Calculated properties

Crystal, Case, Theory, Remark, IR intensity per cell with the field normal to the surface [km/mol]
α-cristobalite SiO2(101) with a single-silanol density of 4.9 nm⁻², "band of the Si-O stretch of OH bonded to Si (mixed with the bend of OH bonded to Si; antisymmetric Si-O stretch of OH bonded to Si; 5 modes per cell) at the reacting site before the step Si-O-H* + HfCl4 → Si-O-HfCl3* + HCl (earlier: SiCl4 binds at O-H and loses Cl as HCl, then H2O replaces the grafted group's Cl with OH, releasing HCl (three times)), cell area 1.6 nm²", DFT (PBEsol), not checked against measurements, 190